Simulation summary

With vdW-DF-cx, we obtain for a sheet of SnPtSSe3 (Pm) (1 layer) (remark: doubtful) an ionization potential of 5.39 eV.

With PBEsol, we obtain for ordered AlP0.25As0.25Sb0.5 (0 1 0) (Cm) (6.2-Å-thick slab) (remark: doubtful) a work function of 5.12 eV.

With PBEsol, we obtain for Ti5Te2Se2 (1 1 0) (C2/m) (13.4-Å-thick slab) a surface energy of 1.44 J/m2.

With WC, we obtain for the Cu_Fe defect (next to 6 Co and 2 Ni) in Fe6Co5Ni (Pmmm) (16.7% Cu substitution) a density of states within about 0.4 eV of the Fermi level of 0.780 states/eV per atom, a spin polarisation near the Fermi level of -54.23 %, a net spin moment of the cell of 22.44 μB and a largest spin moment on one atom of 2.733 μB.

Calculations on perovskite BaZrS3 (0 0 1) (6.9-Å-thick slab) with PBE (remark: doubtful: it includes the strain energy of another functional's geometry) yield a surface energy of 0.46 J/m2.

With PBE, we obtain for the (001) surface of MnFeAl2Sn2 (P-4m2) (6.0 Å film) a magnetic moment of 0.50 μB/atom.

Calculations on In2AlN3 (0 1 0) (Imm2) (5.1-Å-thick slab) with PBEsol yield a surface energy of 1.74 J/m2.

With PBEsol, we obtain for ordered Sn0.5GeSi1.5N4 (Pm) an energy of mixing from Sn3Si3N8 and Ge3Si3N8 in the Pm structure of 32.53 meV/atom.

With PBE, we obtain for ordered Zr0.5Ti0.5Si (0 1 0) (Pmc21) (10.3-Å-thick slab) (remark: doubtful: it includes the strain energy of another functional's geometry) a surface energy of 2.24 J/m2.

With MACE-MPA-0 (machine-learned potential), we obtain for Pb2LaNbS2O4 (Pmm2) a volume of 21.9 Å³/atom.

Calculations on the Sb_Sn defect (site 3 of 4) in Pd4AuAgSn4 (Pm) (25% Sb substitution) with revTPSS yield a density of states within about 0.4 eV of the Fermi level of 0.312 states/eV per atom.

Calculations on GeSb2Se4 (R3m) with rev-vdW-DF2 yield a formation energy of -0.25 eV/atom.

With PBE, we obtain for the Ag_In (q = 0) defect in L12 Ag3In (32-atom supercell, Ag-rich conditions) (remark: doubtful) a formation energy of -0.22 eV.

With PBEsol, we obtain for TiGeSb (1 0 0) (P4/nmm) (5.5-Å-thick slab) a work function of 4.33 eV.

Calculations on rutile SnO2 (1 0 0) (P42/mnm) (11.9-Å-thick slab) with PBEsol yield a calculated band gap of 1.54 eV. In the lab, bulk SnO2 (P42/mnm) shows a band gap of 3.47 eV (298 K).

Calculations on GeCSi6O16 (P-4) with vdW-DF-cx yield an electron effective mass of 0.67 m_e.

Calculations on In4NSb3 (P-4m2) with LDA yield a density of states within about 0.4 eV of the Fermi level of 0.224 states/eV per atom.

With SevenNet-0 (machine-learned potential), we obtain for GeSi2C2Sn (Cm) (remark: doubtful: it relaxed to a cell whose proportions differ from the given one's by over 8%) a shear modulus (Hill average) of 49.82 GPa, a Young's modulus (Hill average) of 131.2 GPa, a Poisson's ratio (Hill average) of 0.317, a Vickers hardness (empirical estimate) of 7.523 GPa, a longitudinal speed of sound in a polycrystal of 6.098 km/s and a transverse speed of sound in a polycrystal of 3.156 km/s.

With PBEsol, we obtain for SiGe4C7 (Cm) (remark: doubtful: the cell and its end members may not have kept one structure) an energy of mixing from Si5C7 and Ge5C7 in the Cm structure of 90.86 meV/atom.

Calculations on the Hf_Ti (q = 0) defect (site 2 of 2) in ordered Hf0.25Zr0.25Ti0.5O2 (Pm) (relative to the pure elements, supercell of 24 atoms) with PBEsol (remark: doubtful) yield a formation energy of -1.35 eV.

With PBE+D3(BJ), we obtain for CdGeI6 (P312) a lattice constant a of 7.060 Å, a lattice constant c of 6.816 Å, a density of 5.342 g/cm³, a mean distance to the nearest neighbour of 2.815 Å and a mean spacing of the layers of 6.816 Å.

With PBE+D3(BJ), we obtain for trigonal Se (P3221) an electron effective mass of 0.09 m_e.

With r2SCAN, we obtain for the Ta_Mo (q = 0) defect (next to 8 Al, 3 Cu and 1 Mo) in TaMo2Cu2Al6 (Cm) (relative to the pure elements, supercell of 33 atoms) (remark: doubtful: it includes the strain energy of another functional's geometry) a formation energy of -0.01 eV.

Calculations on ordered Ge0.5Si0.5O2 (1 1 0) (C2221) (10.2-Å-thick slab) with vdW-DF2 yield an electron affinity of 4.90 eV.